* orthorhombic ZrCoSi in Pnma, #62, +3% (100) biaxial strain: HISS calculated bandgap 0.0 eV
* rhombohedral B3Al5Sb7As in R3m, #160: PET-MAD-S 1.6+D3(BJ) (machine-learned potential) min. optical phonon freq. at Γ (imag. as negative) 29.55 cm⁻¹
* cubic Cs2SnF6 (cesium hexafluorostannate) in Fm-3m, #225: PET-MAD-S 1.6 (machine-learned potential) heat of formation -3.0 eV per atom
* rhombohedral ordered Ge0.8125Si0.1875 in R3m, #160: GGA-PBEsol average volume per atom 22 Å³ per atom
* hexagonal TiAlB4 in P6/mmm, #191, +3% (11-20) biaxial strain: r²SCAN length of lattice vector a 3.066 angstrom, c-axis lattice parameter 13.45 angstrom, density ρ 3.645 g/cm^3, ⟨dNN⟩ 1.958 angstrom, minimum first-shell distance around B 1.741 angstrom, longest B–X distance (X = first-shell neighbor) 1.783 angstrom
* Ta2Nb4FeIr in Pm: BLYP (remark: doubtful: it includes the strain energy of another functional's geometry) heat of formation -0.2 eV per atom
* tetragonal LuGaH4F2 in I4/mmm, #139: HSE average volume per atom 15 Å³ per atom
* trigonal CuZnO2 in P3m1, #156, uniaxial strain ∥ [1-100]: -1%: r²SCAN average volume per atom 12 Å³ per atom